Simulation summary

An O atom (of a hydroxyl; neighbours Zn at 2.05 Å (which has 5 O), Zn at 2.08 Å (5 O), In at 2.34 Å (5 O); H at 0.973 Å; 0.97 Å from the defect) at interstitial H (charge +1; as a hydroxyl; nearest metals Zn at 2.5 Å, Zn at 2.6 Å, In at 2.7 Å, Zn at 2.9 Å and Zn at 3.0 Å) in amorphous InGaZnO4 (cooled at 3 K/ps) (1 eV broadening, energy scale calibrated to ZnO's measured peak) was studied in r²SCAN with a full core hole (remark: such values missed their lab check; a learned potential made the glass), where its onset of the O K-edge absorption (where the cross-section reaches 0.25 Mb) equals 533.34 eV, its centroid of the O K-edge absorption (over 528 to 548 eV) equals 539.18 eV, its peak energy of the O K-edge absorption (1st of 2 peaks) equals 536.5 eV and its peak energy of the O K-edge absorption (2nd of 2 peaks) equals 544.4 eV.